Relaxed structures from a DFT study of HNMe2 adsorbed on AlN(10-10), with one NH2 on each top Al and one H on each top N

They can include metastable forms and reference structures, such as a clean host or a free molecule. Learned potentials proposed many of the starting structures, and made any amorphous part.

A slab (Al48C2H43N61), relaxed in r2SCAN+rVV10 with the first 72 atoms held:
154
Lattice="10.556 0 0 -4.6852 8.7729 0 0 0 35" pbc="T T F"
H 1.182 0.505 5
H 3.92 1.971 5
H 6.657 3.428 5
H -1.161 4.895 5
H 1.577 6.352 5
H 4.315 7.818 5
H 2.739 0.37 5.476
H 5.476 1.83 5.475
H 8.215 3.294 5.476
H 0.396 4.754 5.475
H 3.135 6.218 5.476
H 5.872 7.679 5.476
N 1.778 0.233 5.77
N 4.515 1.695 5.77
N 7.253 3.156 5.771
N -0.566 4.62 5.77
N 2.173 6.081 5.771
N 4.91 7.544 5.77
H 8.093 1.277 6.665
H 0.274 2.738 6.665
H 3.012 4.201 6.665
H 5.75 5.662 6.665
H -2.068 7.125 6.665
H 0.67 8.586 6.665
Al 1.391 0.721 7.49
Al 4.128 2.183 7.49
Al 6.866 3.645 7.49
Al -0.952 5.107 7.49
Al 1.786 6.569 7.49
Al 4.524 8.031 7.49
N 8.298 0.921 7.607
N 0.48 2.384 7.607
N 3.218 3.846 7.607
N 5.955 5.308 7.607
N -1.863 6.77 7.607
N 0.875 8.232 7.607
N 3.023 0.95 8.423
N 5.761 2.412 8.423
N -2.057 3.875 8.423
N 0.681 5.337 8.423
N 3.418 6.799 8.423
N -4.4 8.261 8.423
Al 6.633 0.752 8.457
Al 9.371 2.214 8.457
Al 1.553 3.676 8.457
Al 4.29 5.138 8.457
Al 7.028 6.6 8.457
Al -0.79 8.062 8.457
Al 0.003 0.001 10.213
N 6.924 0.212 10.232
Al 2.741 1.463 10.213
N -0.894 1.674 10.232
Al 5.479 2.925 10.213
N 1.843 3.136 10.232
Al -2.339 4.387 10.213
N 4.581 4.598 10.232
Al 0.398 5.849 10.213
N -3.237 6.06 10.232
Al 3.136 7.311 10.213
N -0.499 7.522 10.232
Al 5.278 0.001 11.131
N 1.648 0.213 11.116
Al 8.016 1.463 11.131
N 4.386 1.676 11.116
Al 0.198 2.925 11.131
N 7.124 3.138 11.116
Al 2.936 4.387 11.131
N -0.695 4.6 11.116
Al 5.673 5.849 11.131
N 2.043 6.062 11.116
Al -2.145 7.311 11.131
N 4.781 7.524 11.116
Al 1.371 0.732 12.905
N 8.295 0.945 12.919
Al 4.108 2.195 12.907
N 0.479 2.407 12.918
Al 6.845 3.657 12.906
N 3.215 3.869 12.921
Al -0.973 5.118 12.906
N 5.953 5.33 12.92
Al 1.764 6.58 12.905
N -1.865 6.793 12.92
Al 4.502 8.042 12.905
N 0.871 8.255 12.919
Al 6.648 0.733 13.82
N 3.016 0.944 13.806
Al -1.167 2.196 13.818
N 5.753 2.408 13.808
Al 1.57 3.656 13.824
N -2.066 3.869 13.808
Al 4.308 5.117 13.824
N 0.672 5.328 13.806
Al -3.509 6.579 13.821
N 3.411 6.789 13.801
Al -0.773 8.043 13.823
N -4.406 8.252 13.801
Al -0.01 0.024 15.573
N 6.928 0.219 15.604
Al 2.727 1.483 15.583
N -0.879 1.683 15.601
Al 5.465 2.943 15.587
N 1.854 3.144 15.616
Al 8.2 4.406 15.586
N 4.592 4.606 15.618
Al 0.382 5.87 15.581
N -3.229 6.067 15.614
Al 3.113 7.334 15.572
N -0.493 7.529 15.612
N 1.653 0.189 16.428
N 4.391 1.653 16.434
N 7.133 3.111 16.436
N -0.689 4.576 16.434
N 2.047 6.042 16.425
N 4.779 7.511 16.417
Al 8.048 1.439 16.534
Al 0.219 2.91 16.546
Al 2.954 4.38 16.546
Al 5.689 5.851 16.535
Al -2.123 7.302 16.546
Al 0.615 8.76 16.55
H 1.439 0.558 17.365
H 4.192 2.01 17.378
H 6.955 3.398 17.404
H -0.891 4.922 17.38
H 1.841 6.41 17.364
H 4.563 7.86 17.359
N 8.392 0.941 18.255
N 0.615 2.408 18.259
N 3.338 3.902 18.273
N 6.03 5.448 18.298
N -1.751 6.81 18.273
N 1.002 8.247 18.262
H 9.356 1.016 18.561
H 1.563 2.575 18.578
H 4.28 4.144 18.566
H 7 5.609 18.561
H -0.779 6.907 18.552
H 1.946 8.484 18.561
H 7.811 1.422 18.943
H -0.011 2.597 19.03
H 2.717 4.176 19.024
H 5.458 5.907 18.999
H -2.311 7.164 19.039
H 0.382 8.508 19.018
H 6.216 3.684 19.487
N 6.664 2.907 19.973
H -2.101 3.984 19.953
H 4.812 2.017 20.324
C 7.844 3.411 20.655
C 5.726 2.257 20.869
H 8.446 2.576 21.026
H 6.156 1.324 21.245
H 7.611 4.061 21.515
H 5.455 2.874 21.743

A slab (Al48C2H43N61), relaxed in r2SCAN+rVV10 with the first 72 atoms held:
154
Lattice="10.556 0 0 -4.6852 8.7729 0 0 0 35" pbc="T T F"
H 1.182 0.505 5
H 3.92 1.971 5
H 6.657 3.428 5
H -1.161 4.895 5
H 1.577 6.352 5
H 4.315 7.818 5
H 2.739 0.37 5.476
H 5.476 1.83 5.475
H 8.215 3.294 5.476
H 0.396 4.754 5.475
H 3.135 6.218 5.476
H 5.872 7.679 5.476
N 1.778 0.233 5.77
N 4.515 1.695 5.77
N 7.253 3.156 5.771
N -0.566 4.62 5.77
N 2.173 6.081 5.771
N 4.91 7.544 5.77
H 8.093 1.277 6.665
H 0.274 2.738 6.665
H 3.012 4.201 6.665
H 5.75 5.662 6.665
H -2.068 7.125 6.665
H 0.67 8.586 6.665
Al 1.391 0.721 7.49
Al 4.128 2.183 7.49
Al 6.866 3.645 7.49
Al -0.952 5.107 7.49
Al 1.786 6.569 7.49
Al 4.524 8.031 7.49
N 8.298 0.921 7.607
N 0.48 2.384 7.607
N 3.218 3.846 7.607
N 5.955 5.308 7.607
N -1.863 6.77 7.607
N 0.875 8.232 7.607
N 3.023 0.95 8.423
N 5.761 2.412 8.423
N -2.057 3.875 8.423
N 0.681 5.337 8.423
N 3.418 6.799 8.423
N -4.4 8.261 8.423
Al 6.633 0.752 8.457
Al 9.371 2.214 8.457
Al 1.553 3.676 8.457
Al 4.29 5.138 8.457
Al 7.028 6.6 8.457
Al -0.79 8.062 8.457
Al 0.003 0.001 10.213
N 6.924 0.212 10.232
Al 2.741 1.463 10.213
N -0.894 1.674 10.232
Al 5.479 2.925 10.213
N 1.843 3.136 10.232
Al -2.339 4.387 10.213
N 4.581 4.598 10.232
Al 0.398 5.849 10.213
N -3.237 6.06 10.232
Al 3.136 7.311 10.213
N -0.499 7.522 10.232
Al 5.278 0.001 11.131
N 1.648 0.213 11.116
Al 8.016 1.463 11.131
N 4.386 1.676 11.116
Al 0.198 2.925 11.131
N 7.124 3.138 11.116
Al 2.936 4.387 11.131
N -0.695 4.6 11.116
Al 5.673 5.849 11.131
N 2.043 6.062 11.116
Al -2.145 7.311 11.131
N 4.781 7.524 11.116
Al 1.369 0.732 12.906
N 8.295 0.944 12.921
Al 4.107 2.194 12.906
N 0.477 2.406 12.92
Al 6.844 3.655 12.905
N 3.215 3.868 12.92
Al -0.973 5.118 12.905
N 5.951 5.33 12.919
Al 1.765 6.581 12.905
N -1.866 6.793 12.919
Al 4.503 8.043 12.907
N 0.873 8.256 12.918
Al 6.65 0.731 13.824
N 3.014 0.944 13.808
Al -1.168 2.193 13.823
N 5.752 2.404 13.805
Al 1.57 3.655 13.822
N -2.065 3.865 13.801
Al 4.307 5.118 13.823
N 0.674 5.328 13.802
Al -3.513 6.581 13.82
N 3.411 6.792 13.806
Al -0.772 8.044 13.818
N -4.408 8.256 13.808
Al 10.544 0.018 15.586
N 6.933 0.218 15.615
Al 2.724 1.482 15.585
N -0.885 1.681 15.617
Al 5.461 2.945 15.58
N 1.85 3.142 15.614
Al 8.193 4.41 15.573
N 4.586 4.604 15.612
Al 0.384 5.872 15.574
N -3.234 6.067 15.604
Al 3.121 7.331 15.583
N -0.485 7.531 15.602
N 1.656 0.187 16.434
N 4.39 1.652 16.433
N 7.126 3.118 16.424
N -0.697 4.586 16.419
N 2.047 6.037 16.429
N 4.785 7.501 16.435
Al 8.032 1.456 16.544
Al 0.212 2.925 16.536
Al 2.956 4.377 16.546
Al 5.694 5.835 16.549
Al -2.115 7.288 16.534
Al 0.613 8.758 16.546
H 1.477 0.477 17.401
H 4.188 1.997 17.379
H 6.92 3.485 17.364
H -0.913 4.936 17.361
H 1.833 6.406 17.365
H 4.586 7.859 17.378
N 8.413 0.979 18.273
N 0.554 2.514 18.298
N 3.326 3.883 18.273
N 6.08 5.318 18.261
N -1.774 6.793 18.257
N 1.007 8.257 18.26
H 9.354 1.224 18.566
H 1.525 2.668 18.56
H 4.297 3.981 18.554
H 7.024 5.555 18.56
H -0.814 6.872 18.571
H 1.956 8.423 18.578
H -2.368 7.257 18.945
H 7.79 1.253 19.022
H -0.015 2.974 19.001
H 2.763 4.233 19.038
H 5.461 5.582 19.017
H 0.382 8.448 19.031
H 0.69 0.721 19.474
H 2.91 0.981 20.043
N -3.582 8.706 19.973
H 5.095 7.839 20.232
C 2.257 0.416 20.712
C 5.985 8.066 20.821
H -1.858 8.342 21.108
H 6.385 7.127 21.215
H 1.994 1.065 21.564
H 5.681 8.685 21.682

A slab (Al48C2H43N61), relaxed in r2SCAN+rVV10 with the first 72 atoms held:
154
Lattice="10.556 0 0 -4.6852 8.7729 0 0 0 35" pbc="T T F"
H 1.182 0.505 5
H 3.92 1.971 5
H 6.657 3.428 5
H -1.161 4.895 5
H 1.577 6.352 5
H 4.315 7.818 5
H 2.739 0.37 5.476
H 5.476 1.83 5.475
H 8.215 3.294 5.476
H 0.396 4.754 5.475
H 3.135 6.218 5.476
H 5.872 7.679 5.476
N 1.778 0.233 5.77
N 4.515 1.695 5.77
N 7.253 3.156 5.771
N -0.566 4.62 5.77
N 2.173 6.081 5.771
N 4.91 7.544 5.77
H 8.093 1.277 6.665
H 0.274 2.738 6.665
H 3.012 4.201 6.665
H 5.75 5.662 6.665
H -2.068 7.125 6.665
H 0.67 8.586 6.665
Al 1.391 0.721 7.49
Al 4.128 2.183 7.49
Al 6.866 3.645 7.49
Al -0.952 5.107 7.49
Al 1.786 6.569 7.49
Al 4.524 8.031 7.49
N 8.298 0.921 7.607
N 0.48 2.384 7.607
N 3.218 3.846 7.607
N 5.955 5.308 7.607
N -1.863 6.77 7.607
N 0.875 8.232 7.607
N 3.023 0.95 8.423
N 5.761 2.412 8.423
N -2.057 3.875 8.423
N 0.681 5.337 8.423
N 3.418 6.799 8.423
N -4.4 8.261 8.423
Al 6.633 0.752 8.457
Al 9.371 2.214 8.457
Al 1.553 3.676 8.457
Al 4.29 5.138 8.457
Al 7.028 6.6 8.457
Al -0.79 8.062 8.457
Al 0.003 0.001 10.213
N 6.924 0.212 10.232
Al 2.741 1.463 10.213
N -0.894 1.674 10.232
Al 5.479 2.925 10.213
N 1.843 3.136 10.232
Al -2.339 4.387 10.213
N 4.581 4.598 10.232
Al 0.398 5.849 10.213
N -3.237 6.06 10.232
Al 3.136 7.311 10.213
N -0.499 7.522 10.232
Al 5.278 0.001 11.131
N 1.648 0.213 11.116
Al 8.016 1.463 11.131
N 4.386 1.676 11.116
Al 0.198 2.925 11.131
N 7.124 3.138 11.116
Al 2.936 4.387 11.131
N -0.695 4.6 11.116
Al 5.673 5.849 11.131
N 2.043 6.062 11.116
Al -2.145 7.311 11.131
N 4.781 7.524 11.116
Al 1.369 0.733 12.907
N 8.293 0.943 12.921
Al 4.106 2.193 12.908
N 0.475 2.406 12.92
Al 6.844 3.655 12.904
N 3.214 3.867 12.921
Al -0.972 5.117 12.904
N 5.95 5.329 12.919
Al 1.767 6.581 12.904
N -1.867 6.792 12.919
Al 4.504 8.043 12.908
N 0.871 8.255 12.919
Al 6.648 0.73 13.824
N 3.013 0.944 13.811
Al -1.169 2.19 13.824
N 5.753 2.404 13.806
Al 1.569 3.652 13.824
N -2.065 3.865 13.798
Al 4.306 5.116 13.824
N 0.677 5.329 13.798
Al 7.04 6.582 13.817
N 3.413 6.792 13.806
Al -0.776 8.046 13.817
N -4.405 8.257 13.811
Al -0.008 0.021 15.592
N 6.926 0.213 15.614
Al 2.726 1.481 15.592
N -0.889 1.673 15.615
Al 5.46 2.941 15.583
N 1.843 3.132 15.615
Al 8.194 4.408 15.567
N 4.58 4.598 15.614
Al 0.389 5.877 15.567
N 7.31 6.064 15.604
Al 3.129 7.333 15.583
N -0.496 7.533 15.604
N 4.392 1.65 16.438
N 7.131 3.117 16.42
N -0.688 4.585 16.394
N 2.054 6.042 16.421
N 4.796 7.503 16.439
N 1.661 0.186 16.453
Al 8.028 1.444 16.547
Al 0.2 2.92 16.546
Al 2.945 4.366 16.548
Al 5.678 5.827 16.545
Al -2.124 7.273 16.521
Al 0.608 8.757 16.545
H -0.885 4.953 17.33
H 1.522 0.445 17.438
H 4.21 2.048 17.372
H 6.983 3.489 17.366
H 1.827 6.372 17.367
H 4.566 7.876 17.372
N 8.338 0.905 18.27
N 0.356 2.623 18.324
N 3.218 3.804 18.27
N 5.972 5.279 18.267
N -1.855 6.768 18.259
N 0.896 8.209 18.268
H 9.181 1.355 18.627
H 2.376 3.351 18.623
H 5.392 4.528 18.623
H 1.842 8.271 18.626
H -2.392 6.005 18.654
H -0.923 6.793 18.654
H 0.776 1.829 18.806
H 7.613 1.06 18.959
H 0.011 3.287 19.002
H 3.488 4.491 18.963
H 6.098 5.945 19.018
H 0.273 8.483 19.016
H -2.647 8.239 19.338
N 1.593 0.28 19.782
H 5.617 8.073 19.92
H 3.422 1.281 19.972
C 2.574 0.983 20.592
C -4.235 8.607 20.562
H -0.081 0.7 20.969
H 2.133 1.9 20.996
H 2.943 0.388 21.443
H -3.958 7.958 21.408
